Computed values

[r2SCAN on HSE06 geometries] β-Ga2O3 (space group C2/m), Ti on Ga's site next to interstitial H, charge +1, spin 1/2, on the Ga site with 6 O at a mean 2.00 Å, about C1 symmetry, nucleus: Ga with 4 O at 1.83 to 1.87 Å, 3.42 Å from the atom with the most spin: C_Q(⁶⁹Ga) = 15.9 MHz, net spin within the atom's Voronoi cell = 0.002 electrons
[PBEsol ΔSCF on r2SCAN+rVV10 geometries] hydroxylated monoclinic ZrO2(-111), with 4.5 bridging OH per nm², C atom (bonded to 3 H and C; one of 2 alike) of intact adsorbed iPrOH, coverage 0.75 per nm² (remark: not checked against measurements; a bond of the surface opens): C 1s CLS referenced to C bonded to 3 H and C in the free iPrOH molecule, mean of 2 such atoms = -0.86 eV
[rev-vdW-DF2] reaction Ni(dmap)2* → Ni(CH3N(CH3)CH2C(CH3)O)(dmap)* + H* on Ni/Si-terminated NiSi(111) precovered with 2.6 H per nm², 1.54 nm² cell, dmap: 1-dimethylamino-2-propoxide (remark: this method missed its lab check on clean surfaces' barriers; the layer rearranges into a higher form than its reference, and a lower one may exist; the clean surface was searched harder than the layer): coverage-induced shift of the transition-state energy from its clean-surface value, both relative to the gas phase = 0.61 eV
[DFT-r2SCAN] added sulfur atom in amorphous TaN, one cell, ground-state site, nearby Ta at 2.37, 2.43, 2.46 and 2.67 Å (remark: a most stable site has a host atom moved to another place, and a lower one may have been missed; a learned potential made the glass): Bader charge Q_B of sulfur = -1.15 e, rough estimate of the partial volume of sulfur = 7.2 Å3, maximum host-atom displacement (N atom) = 2.35 Å